1. Co5AlCu (I4mm), +1.6% biaxial strain in the (001) plane, other dimensions held: HSE06 hybrid DFT calculated energy band gap 0.0 eV
2. LaRhAl4Si2 (P4/mmm): r2SCAN meta-GGA calculated energy band gap 0.0 eV
3. K2Ga2As3 (P21/c), under uniaxial strain of +2.25% in the [100] direction: HSE06 hybrid DFT calculated energy band gap 1.7 eV
4. In2Ga3AlAs6 (C222), +3% biaxial strain in the (001) plane: DFT-LDA calculated energy band gap 0.0 eV
5. Zn2Sb2O7 (C2/m): DFT (PBEsol) calculated energy band gap 1.4 eV
6. BaTiAs2O8 (P-3): HSE06 hybrid DFT calculated energy band gap 4.5 eV
7. Mn3Pd2Ni (Imma): DFT (PBEsol) calculated energy band gap 0.0 eV
8. Zr3Pt2NiSi3 (P3m1), on the lattice of Ti3Pt2NiSi3: HSE06 hybrid DFT calculated energy band gap 1.4 eV
9. H3Se2 (P1): DFT-LDA calculated energy band gap 2.1 eV
10. ordered In0.5Ga0.5P0.5Sb0.5 (P2221), biaxially strained by +3% in the (001) plane, cell otherwise fixed: SG4 calculated energy band gap 0.0 eV
11. IrRh6In (P4/mmm), -1.5% uniaxial strain along [001]: HSE06 hybrid DFT calculated energy band gap 0.0 eV
12. Zr4PSe5 (C2/m), biaxially strained by +2.4% in the (001) plane, cell otherwise fixed: HSE06 hybrid DFT calculated energy band gap 0.0 eV
13. Ir2Pd2CoNi3Si4 (Amm2): HSE06 hybrid DFT calculated energy band gap 0.0 eV
14. Ba2FeNbO6 (P4/mmm), starting from the P4/mmm structure: DFT-LDA calculated energy band gap 0.0 eV
15. HfPtS3Te (P3m1): HSE06 hybrid DFT calculated energy band gap 0.9 eV
16. Nb3Se (Pm-3n), lattice parameters set to Nb3Te values: HSE06 hybrid DFT calculated energy band gap 0.0 eV
17. ordered Sb2S1.5SeTe0.5 (P3m1): r²SCAN+D3(BJ) calculated energy band gap 0.5 eV
18. ordered Mg0.5Hg0.5S0.25Se0.75 (P3m1): PBEsol+D3(BJ) (remark: doubtful: the gap is so narrow that the bands may be crossed or inverted) calculated energy band gap 0.1 eV
19. Na4K2I5Cl (C2/m), +3.6% shear strain between [010] and [001]: HSE06 hybrid DFT (remark: doubtful: the differences between the cells may be largely numerical noise or rounding) calculated energy band gap 4.5 eV
20. CuSiS2Se (C2/m), +3.6% biaxial strain in the (001) plane, other dimensions held: rev-vdW-DF2 calculated energy band gap 0.0 eV
21. orthorhombic SiS2, biaxially strained by -3% in the (010) plane: HSE06+D3 calculated energy band gap 3.9 eV
22. Ag6Ge2O7 (P21): HISS calculated energy band gap 1.9 eV
23. Au3Cu7 (C2/m), under uniaxial strain of +1.2% in the [100] direction: HSE06 hybrid DFT calculated energy band gap 0.0 eV
24. C4H7I2NS2 (Cc), at 2.5 GPa: mBJ calculated energy band gap 2.7 eV
25. C2H6N4Se2 (P21/c): HSE06+D3 calculated energy band gap 2.2 eV
26. W2MoSe2Te4 (P3m1): HSE06 hybrid DFT calculated energy band gap 0.5 eV
27. PNO2F6 (C2/m): DFT-LDA calculated energy band gap 3.9 eV
28. HfNi4Au (F-43m): r2SCAN meta-GGA calculated energy band gap 0.0 eV
29. AlB3N3Sb (P-6m2), lattice parameters set to AlB3N3As values: DFT-LDA calculated energy band gap 0.0 eV
30. CaSe2 (Pna21): DD-r²SCANH calculated energy band gap 2.4 eV
31. InTlF6 (P-3): SCAN+rVV10 calculated energy band gap 2.8 eV
32. WNi4 (I4/m), +2.4% uniaxial strain along [110]: vdW-DF3-opt2 calculated energy band gap 0.0 eV